Computed values

compound	symmetry	system	theory	remark	result
MgZr3Ti2	P4/mmm	(110) surface, 4.3 Å film	r2SCAN meta-GGA	-	average distance from each atom to its closest neighbor 2.814 Å; height difference between the highest and lowest nuclei in the film 2.079 Å; minimum distance between any two atoms 2.726 Å
Nb5V	C2/m	(010) surface, 13.6 Å film	DFT (PBEsol)	-	γ_surf 2.24 J/m2
monoclinic indium orthovanadate	C2/m, #12	Ag atom occupying an In lattice site (site 2 of 2), 1-in-4 replacement	optB88-vdW	doubtful: it includes the strain energy of another functional's geometry	substitution energy 5.04 eV
Fe5Co6Ga(0 0 1) slab	Immm, #71	11.9 Å thick film	DFT (PBEsol)	-	total magnetic moment per atom 1.90 μB per atom
Zr8CN7	P4/mmm	neutral N vacancy (site 2 of 4), 32-atom cell	r2SCAN meta-GGA	-	D(E) averaged from about 0.4 eV below to about 0.4 eV above E_F 0.326 states/eV per atom
Cd2HgZnTe4	Amm2, #38	Cu atom occupying a Zn lattice site, 1-in-4 replacement	HSE06 hybrid DFT	doubtful: it includes the strain energy of another functional's geometry	substitution energy 1.50 eV
Rb2AuCl	R-3m	(10-10) surface, 8.1 Å film	r2SCAN+D3(BJ)	-	γ_surf 0.35 J/m2
Pd3AuSn	-	(001) film, slab thickness of about 9 Å, indexed in the ordered cell, Sn atoms nearest the surface replaced with Ag	HSE06 hybrid DFT	-	E_vac − E_F 4.98 eV
LaLuSc2O6	Imm2, #44	N atom occupying an O lattice site (site 3 of 3), 1-in-18 replacement	HSE06 hybrid DFT	doubtful: it includes the strain energy of another functional's geometry	substitution energy 5.65 eV
Sc2FeAg(1 1 0) slab	P4/mmm, #123	6.6 Å thick film	WC	doubtful	theoretical bandgap 0.00 eV
HfPtSe2Te2	-	sheet	r2SCAN meta-GGA	-	cell parameter a 3.850 Å; lattice parameter b 6.466 Å; distance between the outermost atomic planes 3.372 Å
UAu2(10-10) slab	P6/mmm, #191	8.3 Å thick film	rVV10	not the ground state; doubtful: it includes the strain energy of another functional's geometry	γ_surf 1.55 J/m2
Pt5S4Se6	P-3m1, #164	neutral S-site vacancy (site 2 of 2), 45-atom host supercell, chemical potentials taken from the elemental phases	HSE06+D3(BJ)	doubtful: it includes the strain energy of another functional's geometry	defect formation energy 2.59 eV
AuAg3In	R3m, #160	-	SevenNet-l3i5 (machine-learned potential)	-	frequency of the lowest Γ-point optical mode (negative values denote imaginary frequencies) 23.04 cm-1
2H-tantalum disulphide	-	sheet, 4-layer stack	r2SCAN+D3(BJ)	doubtful: the average over energy may be far from the value at the Fermi level itself, and can even change the other way	D(E) averaged from about 0.2 eV below to about 0.2 eV above E_F 0.757 states/eV per atom
Ti5Ge3	P63/mcm, #193	Co atom occupying a Ge lattice site, 1-in-12 replacement	r2SCAN meta-GGA	-	substitution energy 1.98 eV